Computed values

Crystal  Case  Theory  Remark  Mean length of the bonds involved in the stretch [angstrom]
(2×1) reconstruction of clean Si(001)  band of the Si-Si stretch of SiH bonded to two Cl and Si (mixed with the motion of the slab's own bonds; symmetric Si-Cl stretch of Cl bonded to Si; one mode per cell) at the reacting site after the step SiH2Cl2(g) → SiHCl2* + H* (at the two atoms of one dimer (bare Si and bare Si)), simulation cell of 2.4 nm²  rev-vdW-DF2  the product may have lower forms  2.329
TiN(111), with a full layer of O in the places of the next N  band of the symmetric Ti-O stretch of O bonded to three Ti (mixed with the motion of the slab's own bonds; the 3rd highest in wavenumber of 3 such; 2 modes per cell), simulation cell of 0.9 nm²  GGA-PBEsol  an idealized termination  1.959